Simulation summary

Crystal & Space group & Case & Functional & Separation of the neighboring copper atoms pulled apart most under tensile loading to 10% strain [Å] \\
\hline
copper (Cu) & Fm-3m & ordered Cd-for-Cu substitution (1 per 16 Cu sites), neutral Cu15Cd cell of space group Im-3m, uniaxial tension along [110], other stress components relaxed & DFT-r2SCAN & 2.837 \\